First-principles data

[LAK with a full core hole on r²SCAN geometries] amorphous phase of In-Ga-Zn-O with 1:1:2 cation stoichiometry, O atom (of a hydroxyl; neighbours Zn at 1.93 Å (which has 4 O), Zn at 2.05 Å (5 O), Zn at 2.06 Å (4 O); H at 0.984 Å; 0.98 Å from the defect) at interstitial H (charge +1; as a hydroxyl; nearest metals Zn at 2.3 Å, Zn at 2.6 Å, Zn at 2.6 Å, In at 2.7 Å and In at 2.8 Å), 1 eV broadening, energy scale calibrated to ZnO's measured peak (remark: not checked against measurements; a learned potential made the glass): oxygen K-shell absorption cross-section σ at the spectrum's only peak = 1.31 Mb
[r²SCAN-D4/SMD//B3LYP-D4] Ge–Si bond scission in aqueous GeH2(SiH3)-SiH3, a molecular model of SiGe, by H2O with the aid of NH3, 3 further explicit waters, etchant at 1 mol/L, direct path with no adduct (remark: this method missed its lab check; ωB97M-V's barriers for Ge and SiGe are far above those from measured etch rates): Gibbs free energy barrier at 25 °C (largest rise from the reactants or any preceding minimum) = 154.4 kJ/mol, decadic logarithm of the Eyring–Polanyi rate per bond in s⁻¹ at 25 °C with etchant at 1 mol dm⁻³ = -14.3